Simulation summary

crystal; symmetry; case; functional; remark; calculated bandgap [eV]
NbPd7; I4/mmm; -; HSE06; -; 0.0
Fe7Ni2; -; (0001) film, ~7 Å thick ({111} of the parent cubic lattice), outermost Fe replaced by Ru; HSE06; -; 0.0
MgSn7O8; Amm2; sheet, 2 layers; HSE06+D3(BJ); -; 2.2
Nb3PtS8; P-3m1; -; rVV10; -; 0.0
TaGeSb; P4/nmm; -; r2SCAN; -; 0.0
UNI; P4/nmm; sheet, 2-layer slab; MS1; doubtful; 0.0
W3SeO12; C2; -; HSE06; -; 2.9
In2Ti2O7; C2/m; (110) slab, d_slab = 5.2 Å; HSE06; -; 4.5
Pd5Au7; -; (100) film, t_film ≈ 13 Å, surface ∥ parent {10-12}_hex, Ag replacing the outermost Au; HSE06; -; 0.0
TaPtSe5; Cmcm; sheet, number of layers: 1; r2SCAN; -; 0.0
HgAl2Te2Se2; P1; -; LDA; -; 1.4
CrMo2CN2; P-6m2; (11-20) slab, d_slab = 7.0 Å; HSE06; -; 0.0